Q: What does DFT-LDA give for PbSrSn2O6 (P4/mmm)?
A: The elastic constant C33 is 329.6 GPa, the elastic constant C44 is 85.24 GPa, the Poisson's ratio (Hill average) is 0.268, the longitudinal speed of sound in a polycrystal is 6.165 km/s, the transverse speed of sound in a polycrystal is 3.473 km/s and the elastic Debye temperature is 488.5 K.

Q: What does PBE+D3(BJ) give for a 2D sheet of Sb4S3SeTe2 (uniaxially strained in-plane by -1.2%, normal to a shortest lattice vector)?
A: The theoretical smallest direct gap is 0.953 eV.

Task: estimate the PW91 result for HfTi2GeO8 (Pmm2) (remark: doubtful: it includes the strain energy of another functional's geometry).
Answer: energy of formation -2.8 eV per atom

Task: estimate the DFT-LDA result for Al3N2P (P3m1).
Answer: energy of formation -1.0 eV per atom

Q: What does GGA-PBE give for cesium sodium indium chloride (Fm-3m) ((001)-plane biaxial strain: +1.6%) (remark: doubtful)?
A: The hole mass (harmonic mean over directions) is 1.706 m_e.

Q: What does RPBE+D3 give for α-elemental gallium ((001)-plane biaxial strain: -3.6%)?
A: The density of states within about 0.2 eV of the Fermi level is 0.233 states/eV per atom, the energy relative to the unstrained cell is 19.97 meV/atom and the mean in-plane stress, positive in tension is -4.376 GPa.

Q: What does GGA-PBE give for Ge2Bi2Te5 (Cm) ((001)-plane biaxial strain: -2.4%) (remark: doubtful: the k-points may have missed a band edge, or a crossing of bands)?
A: The theoretical band gap is 0.3 eV.

Q: What does PET-OMat-S (machine-learned potential) give for Sn2ZrMo2S10 (P-3m1) (remark: doubtful: it includes the strain energy of another functional's geometry)?
A: The energy of formation is -0.6 eV per atom.